Within AM05, cubic CaSiO₃ perovskite in #221 (-2.25% isotropic strain within the (001) plane) is found to have an effective mass of electrons of 0.40 m_0. monoclinic C₁₂H₁₄N₄O₂ in #14 (at p = 4.5 GPa) was studied in r²SCAN+D3(BJ), where its effective mass of electrons equals 1.92 m_0. cubic YbNaCs₂I₆ in #225 was studied in hybrid DFT (HSE06), where its effective mass of electrons equals 0.90 m_0. Within TM, monoclinic C₂HgN₂Se₂ in #12 is found to have an effective mass of electrons of 0.67 m_0. Within DFT (r2SCAN), monoclinic PtGe₃SSe₃ in #8 (remark: doubtful: it relaxed to a cell whose proportions differ from the given one's by over 8%) is found to have an effective mass of electrons of 0.45 m_0. Within DFT (LDA), tetragonal SrGeTe₂ in #123 is found to have an effective mass of electrons of 0.14 m_0. monoclinic TiHf₂SiO₈ in #10 was studied in DFT (r2SCAN) (remark: doubtful), where its effective mass of electrons equals 1.39 m_0. Within rVV10, triclinic AuCdF₅ in #2 (at the lattice parameters of CaAuF₅) is found to have an effective mass of electrons of 1.97 m_0. orthorhombic C₂N₂S in #64 was studied in mTASK, where its effective mass of electrons equals 1.44 m_0. Within mTASK, monoclinic AsFBr₂ in #8 (at the lattice parameters of AsFCl₂) (remark: doubtful) is found to have an effective mass of electrons of 0.98 m_0. Within HLE16, tetragonal SnCu₂BeTe₄ in #82 is found to have an effective mass of electrons of 0.26 m_0. rhombohedral ordered Cd₀.₅Zn₀.₅S₀.₅Se₀.₅ in #160 (shear strain of +3.38% between the [1-100] and [0001] directions) was studied in DFT (r2SCAN), where its effective mass of electrons equals 0.14 m_0.